## vapor-phase conversion of AlCl3 and GeH3 into AlCl2 and GeH3Cl by an abstraction mechanism
r2SCAN-D4//ωB97X-D3(BJ) results
ΔH_rxn at 298 K: 73.0 kJ/mol

## H-covered (0001) surface of GaN, neutral Y atom on Ga's site, H on three top atoms in four, 1.05 nm² cell
r2SCAN+rVV10 results
remark: this method missed its lab check; includes a rearrangement of the surface
energy change on moving the solute from the fifth atomic layer to a covered top-layer site (negative if favourable): 0.25 eV
E_seg (atomic layer 5 → threefold site in layer 1, negative = favorable): -1.46 eV
total-energy difference E_3 − E_5 for segregation from the fifth to the third atomic layer: 0.04 eV

## anatase (TiO2), N replacing O (N_{O}), net spin 0 μB at charge +1 and 1 μB at charge 0, in a metastable form at charge +1
DD-r2SCAN results
remark: one charge is never the lowest (negative U); a lower electronic state was found; the host itself traps this carrier about as well
(+/0) CTL above the VBM: 0.64 eV
(+/0) CTL below the CBM: 3.33 eV

## polar orthorhombic ZrO2 (Pca2₁) with C on 1.56% of anion sites, charge-compensated by vacancies on 1.56% of O sites, stress-free, Zr32CO62 cell, uniform polarization reversal with the polar and spacer layers swapping roles
r2SCAN+rVV10 results
remark: not checked against measurements
polarization switching barrier: 30.9 meV per formula unit
relative energy of the reversed state (initial state = 0, dopants not redistributed): 15.7 meV per formula unit
P_s along c (ΔP/2): 47.8 μC cm⁻²